{"formula": "monolayer of MoS2, then modified (S replaced by 2 O: 5.7 per nm²)", "case": "recoil ejection of SO3 from the surface, kick along the outward normal to the group SO3 as a whole with ligands that it shared with its neighbours, which has 1 S-O and 1 O-Mo bonds to the surface and whose S lies 0.71 Å below the highest atom, 1.40 nm² cell at 0 K", "xc": "DFT-r2SCAN", "pre-recoil average Bader net charge of the oxygen atoms bonded to it [e]": -1.20}